Simulation summary

When Al–acac bond scission in Al(acac)(CH3)* yielding Al(CH3)* + acac* on Al-terminated Ni2Al3(10-11) (acac: acetylacetonate) is calculated with rev-vdW-DF2 (remark: the barrier may be too low, as DFT didn't follow the whole path; DFT didn't follow the whole path), the transition-state Al–O bond length for the bond being broken is 2.67 angstrom, the magnitude of the TS imaginary frequency with the slab atoms held fixed is 79 cm-1, the net adsorbate charge at the transition state from Bader analysis is -1.94 e and the E_ZPE(TS) − E_ZPE(IS) is -0.04 eV.